Simulation summary

When Al_Sn (next to 3 Si and 1 Sn) in trigonal Sn₅Ge₇Si₄ [P3m1] (1 out of 15) is calculated with r2SCAN+rVV10 (remark: doubtful), the substitution energy is -0.21 eV.
When Nb_Cr in monoclinic CrAuSe₄ [P2/m] (1 out of 4) is calculated with SevenNet-l3i5 (machine-learned potential), the substitution energy is -0.53 eV.
When Sc_Zr in tetragonal Zr₂Pd₉Zn [P4/mmm] (1 out of 4) is calculated with DFT-r2SCAN, the substitution energy is 0.04 eV.
We ran DFT-PBEsol on a vanadium-for-palladium substitution (next to 5 Pd and 5 Ti) in tetragonal Ti₃Pd₅ [P4/mmm] (1 out of 20) and found that its substitution energy is 1.75 eV.
We ran DFT-HSE06 on Mn_Pt in trigonal Pt₂In₃ [P3̄m1] (1 out of 12) (remark: doubtful: it includes the strain energy of another functional's geometry) and found that its substitution energy is 1.86 eV.
We ran PET-OMat-S (machine-learned potential) on Zr substituting for Cu in delafossite CuInO2 [R-3m] (1 in 13) and found that its substitution energy is -1.23 eV.
When Ag_Ti in cubic TiMoMn₄ [F4̄3m] (1 out of 4) is calculated with DFT (LDA) (remark: doubtful: it includes the strain energy of another functional's geometry), the substitution energy is 1.76 eV.
When Al_Si in rhombohedral GeSiC₃ [R3̄m] (1 out of 8) is calculated with MS-B86bl (remark: doubtful: it includes the strain energy of another functional's geometry), the substitution energy is 0.85 eV.
We ran DFT-HSE06 on Ga_Al in hcp Al (1 out of 48) and found that its substitution energy is 0.14 eV.
We ran DFT (LDA) on Sb substituting for Hg (site 1 of 2) in AgHg2InS4 [Cm] (1 in 8) (remark: doubtful: it includes the strain energy of another functional's geometry) and found that its substitution energy is 1.02 eV.
When Ca substituting for Lu in LiLuPdGe [F-43m] (1 in 8) is calculated with BEEF-vdW (remark: doubtful: it includes the strain energy of another functional's geometry), the substitution energy is 0.39 eV.
When Sr_Ba in orthorhombic BaZn₂ [Imma] (1 out of 8) is calculated with WC (remark: doubtful: it includes the strain energy of another functional's geometry), the substitution energy is -0.33 eV.
When Na_Li in monoclinic LiInW₂O₈ [C2/c] (1 out of 4) is calculated with DFT-HSE06 (remark: doubtful: it includes the strain energy of another functional's geometry), the substitution energy is 0.40 eV.
We ran DFT-HSE06 on W substituting for Cr in V4CrMn3 [P4/mmm] (1 in 4) and found that its substitution energy is -0.27 eV.
When Zn_Ga (5-fold site) in monoclinic ScPdGa₄ [P2₁/m] (1 out of 16) is calculated with PET-MAD-S 1.6 (machine-learned potential), the substitution energy is 0.12 eV.
We ran r2SCAN+rVV10 on Cr_Cd in tetragonal CdIn₂O₄ [I4₁/amd] (1 out of 4) (remark: doubtful: the run may have ended in a false, metastable or unconverged electronic or spin state) and found that its substitution energy is 0.08 eV.
When I_Te (site 1 of 3) in trigonal Mo₂V₂S₅Te₃ [P3m1] (1 out of 9) is calculated with DFT-r2SCAN (remark: doubtful: it includes the strain energy of another functional's geometry), the substitution energy is 0.63 eV.
We ran vdW-DF2 on Ga_Zn in rhombohedral PdZnF₆ [R3̄] (1 out of 4) and found that its substitution energy is -0.79 eV.
We ran DFT-r2SCAN on S_O (3-fold site) in monoclinic AgPd₂AuO₄ [P2/m] (1 out of 12) and found that its substitution energy is 0.65 eV.
When Al substituting for Sn (2-fold site) in Sn2InSbSe5 [P21] (1 in 8) is calculated with DFT (LDA) (remark: doubtful: it includes the strain energy of another functional's geometry), the substitution energy is 0.38 eV.
We ran DFT-HSE06 on Ba_La in trigonal LaPt₂B [P3₂12] (1 out of 9) and found that its substitution energy is 1.69 eV.
When Au substituting for Fe in FeSi [Pm-3m] (1 in 16) is calculated with DFT-r2SCAN (remark: doubtful), the substitution energy is 4.16 eV.
When Ir_Cu in hexagonal Cu₃Sn [P6₃/mmc] (1 out of 18) is calculated with r2SCAN+SOC (remark: doubtful), the substitution energy is -0.01 eV.
When Mo_Cr (site 1 of 2) in rhombohedral HfNb₂Cr₂N₅ [R3m] (1 out of 8) is calculated with DFT-PBEsol, the substitution energy is 0.16 eV.